According to r²SCAN ΔSCF, a Mg–vacancy defect pair (Mg(B)–V(B)) in h-BN in P63/mmc, #194 (at the measured lattice, charge -2, atom: B with 4 N at 1.54 to 1.63 Å, 1.6 Å from the defect) (remark: such values missed their lab check, which had only other elements) has a B 1s core-level shift relative to the perfect crystal of -1.61 eV, an initial-state B 1s binding-energy shift with respect to the pristine crystal of -1.55 eV and a final-state term of the B 1s CLS (referenced to the defect-free bulk) of -0.06 eV.

According to PBEsol ΔSCF on r²SCAN geometries, B on Al's site next to Hf on Al's site in wurtzite AlN in P63mc (charge +1, atom: B with 4 N at 1.63 to 1.69 Å, part of the defect) (remark: such values missed their lab check, which had only other elements) has a B 1s core-level binding energy shift relative to substitutional B on the Al site in charge state 0 of 0.47 eV.

At the PBEsol ΔSCF on r²SCAN+rVV10 geometries level, a B atom (bonded to 3 Cl, and to O of the surface) of intact adsorbed BCl3 on α-quartz SiO2(10-10) with 7.6 vicinal silanols per nm² (coverage 0.76 per nm²) (remark: not checked against measurements) shows a B 1s CLS relative to B coordinated to 3 Cl in an isolated BCl3 molecule of -0.99 eV.

At the PBEsol ΔSCF on r²SCAN+rVV10 geometries level, a B atom (bonded to 3 Cl, and to 3 Co of the surface) of intact adsorbed BCl3 on clean Co(0001) (θ = 1.19 nm⁻²) (remark: not checked against measurements; at best metastable, as a reacted form is lower) shows a shift in B 1s core ionisation energy (binding energy plus adsorbate-free surface work function) relative to boron attached to 3 Cl in BCl3 gas of -3.12 eV.